crystal; symmetry; case; theory; remark; result
Zr3GeN; Cmcm; Mo(Zr) (14-fold site), 1/18 substitution; DFT (PBEsol); -; energy of substitution 1.64 eV
spinel MnGa2O4; -; -; DFT (PBEsol); not the ground state; cell volume per atom 10.7 Å^3/atom
ordered PtS1.5Se0.5; P2/m; isolated sheet, 2L; HSE06+D3; -; calculated band gap 1.46 eV
LaRuFeSi2; I-4m2; -; DFT (r2SCAN); -; enthalpy of formation -0.67 eV per atom
Ti4CrAlC2(11-20) surface; P-6m2; 7.5-Å-thick slab; DFT (PBEsol); -; "D(E) averaged from about 0.2 eV below to about 0.2 eV above E_F 0.848 states/eV per atom; spin polarization ratio near the Fermi energy 0.10 %; largest local magnetic moment (spin contribution) 0.295 Bohr magnetons"
L12 MgPt3(111) surface; -; 6.8-Å-thick slab; DFT (r2SCAN); -; surface energy 1.67 J m⁻²
Ti6Ru5Ir(001) surface; Immm; 12.9-Å-thick slab; hybrid DFT (HSE06); -; calculated band gap 0.00 eV
LaIr2Al2; -; (100)-cut slab, film thickness ~8 Å, plane indexed on the ordered lattice, In replacing the outermost Al atoms; hybrid DFT (HSE06); -; calculated band gap 0.00 eV
RbInP(010) surface; C2/m; 4.2-Å-thick slab; DFT (r2SCAN); -; E_vac − E_CBM 1.52 eV
CdSn3Se4; R-3m; -; PET-OMAD-S (machine-learned potential); -; lowest optical phonon frequency at Γ (imaginary shown as negative) 47.52 cm⁻¹
Ba2Au4SiGeS4Se4; P2; -; DFT (r2SCAN); -; "directionally averaged hole effective mass (harmonic mean) 0.520 m_0; median optical excitation energy 5.413 eV; ΔE_mix vs. P21212 BaAu2GeS2Se2 and P21212 BaAu2SiS2Se2 0.488 meV per atom"
Al5PSb4; I-4; (100) surface, 4.7 Å film; DFT (LDA); -; electron work function 4.40 eV
Pb4SnS3Se2; Imm2; -; DFT (LDA); -; calculated HOMO-LUMO gap 0.175 eV
SrI2-type EuI2; -; Se(I) (3-fold site), 1/16 substitution; DFT (PBEsol); -; energy of substitution 0.51 eV
pyrite-type PbO2; Pa-3; (001) surface, 8.1 Å film; PBEsol+D3(BJ); -; valence band maximum below the vacuum level 7.20 eV
Al3B2As5; R3m; -; hybrid DFT (HSE06); -; cell volume per atom 19.2 Å^3/atom
Ti6ZnBi; P-6m2; v(Ti)^{×} (site 2 of 2), 24-atom supercell, referenced to the pure elements; DFT (PBEsol); -; defect formation energy 1.51 eV
Co8Ge; I4/mmm; H(i)^{×}, Co-rich case, periodic cell with 27 atoms; PET-OMat-S (machine-learned potential); -; defect formation energy 0.02 eV
Cd2Mg5ZnTe8; Amm2; -; PET-OMat-S (machine-learned potential); -; B_0 35 GPa
LiAlPb2O6; R3; Hg substituting for Li, 1 in 4; SCAN; -; "calculated largest gap near E_F 0.539 eV; calculated HOMO-LUMO gap 0.000 eV"
Ca2Pd3Sb; P6_3/mmc; Sn(Sb), 1/6 substitution; hybrid DFT (HSE06); -; D(E) averaged from about 0.4 eV below to about 0.4 eV above E_F 0.408 states/eV per atom
Ca2IrRhO6; C2/m; -; DFT (r2SCAN); doubtful; "D(E) averaged from about 0.4 eV below to about 0.4 eV above E_F 0.555 states/eV per atom; largest local magnetic moment (spin contribution) 0.003 Bohr magnetons; ΔE_mix vs. Cmcm CaIrO3 and Cmcm CaRhO3 0.353 meV per atom; spin polarization ratio near the Fermi energy -35.20 %"
Sb2SSeTe; -; Pb substituting for Sb (site 4 of 6) in a sheet, 1 in 18; r2SCAN+SOC; doubtful: it includes the strain energy of another functional's geometry; energy of substitution -0.69 eV
2H delafossite CuAlO2(10-10) surface; -; 4.9-Å-thick slab; rigid-ion Morse (force field); -; surface energy 1.11 J m⁻²
CaHgO2(11-20) surface; P6_3/mmc; 5.3-Å-thick slab; DFT (r2SCAN); -; surface energy 0.71 J m⁻²
Zn8S3Se4Te; Pm; Se(i)^{×}, 32-atom supercell, referenced to the pure elements; MACE-MPA-0 (machine-learned potential); -; defect formation energy 2.18 eV
Cu4MnSe4(001) surface; I-42m; 22.2-Å-thick slab; DFT (r2SCAN); -; "⟨d_NN⟩ 2.394 angstrom; separation of the film's two opposite outermost atomic planes 21.83 angstrom; min. internuclear distance 2.276 angstrom"
V5Cr4Zn; P4/mmm; (101) surface, 8.6 Å film; DFT (r2SCAN); -; surface energy 3.11 J m⁻²
Pt3Ag; P-6m2; -; hybrid DFT (HSE06); -; D(E) averaged from about 0.4 eV below to about 0.4 eV above E_F 0.685 states/eV per atom
CoAu8; I4/mmm; -; EAM (force field); "not the ground state; without LO-TO splitting"; highest phonon wavenumber at q = 0 (without LO–TO splitting) 146 cm⁻¹
W2Pt3Pd; Pmm2; -; DFT (LDA); -; D(E) averaged from about 0.2 eV below to about 0.2 eV above E_F 0.576 states/eV per atom
V2Ir9Zn; P4/mmm; Cu(Zn), 1/4 substitution; HISS; -; D(E) averaged from about 0.4 eV below to about 0.4 eV above E_F 0.486 states/eV per atom